DFT results

Within r2SCAN+rVV10, the band of the rock of NH2 bonded to Si (3 modes per cell) at the reacting site before the step N-H* + SiPh(OMe)3 → N-SiPh(OMe)2* + MeOH on β-Si3N4(0001) with 6.0 NH2/nm² and 6.0 NH/nm² (simulation cell of 1.5 nm²) (remark: such values missed their lab check in r2SCAN+rVV10) is found to have a harmonic wave number of the lowest-energy mode in the band of 874 cm⁻¹ and a harmonic wavenumber of the highest mode in the band of 909 cm⁻¹.
Within r2SCAN+rVV10, the band of the rock of CH3 bonded to Ge (2 modes per cell) at the reacting site before the step CH3* + H* → CH4(g) (at two bonded surface atoms (Ge-CH3 and Ge-H)) on otherwise hydrogen-terminated Si(110) surface (simulation cell of 1.3 nm²) is found to have a harmonic wave number of the lowest-energy mode in the band of 775 cm⁻¹ and a harmonic wavenumber of the highest mode in the band of 797 cm⁻¹.
Within r2SCAN+rVV10, the band of the umbrella of CH3 bonded to Si (3 modes per cell) at the reacting site before the step O-SiMe3* + ZnEt2 → O-ZnEt* + SiMe3Et (earlier: SiMe3(NMe2) binds at O-H and loses NMe2 as HNMe2) on α-cristobalite SiO2(101) with 4.9 single silanols per nm² (1.6 nm² cell) (remark: such values missed their lab check in r2SCAN+rVV10) is found to have a harmonic wave number of the lowest-energy mode in the band of 1268 cm⁻¹ and a harmonic wavenumber of the highest mode in the band of 1279 cm⁻¹.
Within r2SCAN+rVV10, the band of the torsion of CH3 bonded to N (6 modes per cell) at the reacting site after the step Ti(NMe2)4 → Ti(NMe2)3* + NMe2* on uncovered (0001) face of ruthenium (simulation cell of 1.0 nm²) (remark: such values missed their lab check in r2SCAN+rVV10; the product may have lower forms) is found to have a harmonic wave number of the lowest-energy mode in the band of 300 cm⁻¹ and a harmonic wavenumber of the highest mode in the band of 377 cm⁻¹.
Within r2SCAN+rVV10, the band of the symmetric C-H stretch of CH3 bonded to N (5 modes per cell) at the reacting site after the step Hf(NMe2)4 → Hf(NMe2)3* + NMe2* on bare Ge(100), with buckled dimers (p(2×2)) (1.3 nm² cell) (remark: the product may have lower forms) is found to have a harmonic wave number of the lowest-energy mode in the band of 2944 cm⁻¹ and a harmonic wavenumber of the highest mode in the band of 2967 cm⁻¹.
The band of the antisymmetric Mo-O stretch of O bonded to two Al and Mo (mixed with the skeletal bend at Al bonded to six O; 2 modes per cell) at the reacting site after the step O-H* + (O)2MoF4* → (O)3MoF3* + HF (earlier: MoF6 binds at O-H and loses F as HF, then the grafted group loses F as HF to another O-H) on hydroxylated α-Al2O3(0001), with 15.3 bridging OH per nm² (1.4 nm² cell) was studied in r2SCAN+rVV10 (remark: such values missed their lab check in r2SCAN+rVV10; the product may have lower forms; less sure, as it couples to atoms that were held), where its harmonic wave number of the lowest-energy mode in the band equals 734 cm⁻¹, its harmonic wavenumber of the highest mode in the band equals 743 cm⁻¹, its harmonic frequency ω seen with the IR field perpendicular to the surface plane equals 734 cm⁻¹ and its ω_harm (E ∥ surface) equals 740 cm⁻¹.
Within r2SCAN+rVV10, the band of the rock of NH2 bonded to Hf (2 modes per cell) at the reacting site after the step N-H* + N-Hf(NH2)3* → (N)2Hf(NH2)2* + NH3 (earlier: HfCl4 binds at N-H and loses Cl as HCl, then NH3 replaces the grafted group's Cl with NH2, releasing HCl (three times)) on AlN(10-10), with one NH2 on each top Al and one H on each top N (0.9 nm² cell) (remark: the product may have lower forms; less sure, as it couples to atoms that were held) is found to have a harmonic wave number of the lowest-energy mode in the band of 544 cm⁻¹ and a harmonic wavenumber of the highest mode in the band of 558 cm⁻¹.